A substitutional germanium impurity at the arsenic site (Ge(As)) in B3 aluminum arsenide (charge state -1) was studied in HSE06, where its Ge–Al distance to the 4 nearest Al neighbors equals 2.42 Å and its stretching force constant between germanium and each of its 4 nearest aluminum atoms equals 7.5 eV/Å².